{"compound": "Ba₅In₂Se₈", "space_group": "Fmm2", "method": "r²SCAN", "net spin moment [μ_B/atom]": 0.0}
{"compound": "AgGaI₄", "space_group": "I4̄", "method": "r²SCAN", "net spin moment [μ_B/atom]": 0.0}
{"compound": "C7H10BN3", "space_group": "Cc", "method": "r²SCAN+D4", "net spin moment [μ_B/atom]": 0.0}
{"compound": "HgSe", "space_group": "Pnma", "method": "r²SCAN+rVV10", "net spin moment [μ_B/atom]": 0.0}
{"compound": "C₂HgIn₃", "space_group": "Pmma", "method": "r²SCAN", "net spin moment [μ_B/atom]": 0.0}
{"compound": "C₃Ca₂MgP₂", "space_group": "P3̄m1", "method": "r²SCAN", "net spin moment [μ_B/atom]": 0.0}
{"compound": "GaNaSn₂", "space_group": "Pna2₁", "method": "r²SCAN", "net spin moment [μ_B/atom]": 0.0}
{"compound": "Pt2ThSe4", "space_group": "I41/a", "method": "r²SCAN+D4", "net spin moment [μ_B/atom]": 0.0}